First-principles data

Crystal  Space group  System  Functional  Mean atomic volume [Å³/atom]
BaSrZrPdO6  F-43m  -  LDA  12.8
Nb3Ge5As  C2  -  MS1  15.9
Ga3Al2N4P  R3m  biaxially strained by +0.5% in the (10-10) plane  GGA-PBEsol  12.6
Mg2ZrIn  P4/mmm  -  PET-OMat-S (machine-learned potential)  21.6